r2SCAN on r2SCAN+rVV10 geometries gives a surface O atom (bonded to 3 Zn, and to B of the adsorbate; 0.1 Å above the adsorbate-free surface's top heavy atom) beside reacted BCl3 (split into BCl2 (on O and Zn) and Cl (on Zn)) on unfunctionalized (10-10) face of ZnO in the wurtzite structure (coverage 0.75 per nm²) (remark: other products may be lower) a Q_Bader of O (ground state) of -1.49 e and a QTAIM charge of O in the presence of the core hole, including the hole's charge of -0.91 e.
r2SCAN on r2SCAN+rVV10 geometries predicts that an O atom (in C4H10AlO; bonded to C and Al; accepting an H bond from O) of the adsorbed product of the step O-AlEt2* + H2O2 → O-AlEt(OEt)* + H2O (earlier: AlEt3 monomer binds at O-H and loses Et as C2H6) on hydroxylated alpha-phase Al2O3 (0001) with 15.3 × 10¹⁴ bridging OH groups per cm² (coverage 0.73 per nm²) (remark: the product may have lower forms) has a Q_Bader of O (ground state) of -1.37 e, a QTAIM charge of O in the presence of the core hole, including the hole's charge of -0.78 e and a Bader electrons gained by the adsorbate upon core-hole creation (overestimates the charge transfer) of 0.12.